Compound, Symmetry, Theory, Formation energy per atom [eV/atom]
TiPd2Zn, I4/mmm, r2SCAN meta-GGA, -0.64
Na2PtO2, Immm, HSE06 hybrid DFT, -1.15
CaBr2F8, P4/mcc, r2SCAN meta-GGA, -1.83
Rh5Pd3P4, P-43m, r2SCAN meta-GGA, -0.70
YAg2Si2, I4/mmm, r2SCAN meta-GGA, -0.42
SrRuRhZn3, P6/mmm, r2SCAN meta-GGA, -0.25
KCuMnO3, C2/c, r2SCAN meta-GGA, -1.50
Na2SrBi2O5, P1, r2SCAN+rVV10, -1.82
Sr2SiSe4, P21, DFT (PBE), -1.39
NaCu4S3, R-3m, r2SCAN meta-GGA, -0.48
Tl3TaS4, I-43m, r2SCAN+rVV10, -0.79
Cs2LiCoCl6, R-3m, r2SCAN+rVV10, -1.79
RuP2O7, P21, r2SCAN meta-GGA, -1.92
NpCoB4, P6/mmm, r2SCAN meta-GGA, -0.30
TlMnTe2, P63/mmc, r2SCAN meta-GGA, -0.43
Tl2MnPdF6, P4/mmm, HSE06 hybrid DFT, -2.04